DFT results

compound	functional	bulk elastic modulus [GPa]
gamma-Li₃PS₄	r2SCAN+rVV10	36